With hybrid DFT (HSE06), we obtain for a neutral Bi vacancy in Pd3Au4Bi in I4/mmm (32-atom cell, from the pure elements) (remark: doubtful: it includes the strain energy of another functional's geometry) an E_form of 1.29 eV.
With DFT (r2SCAN), we obtain for a neutral Ge vacancy in Cu2GeSTe2 in Cm, no. 8 (30-atom supercell, elemental reference states) an E_form of 0.89 eV.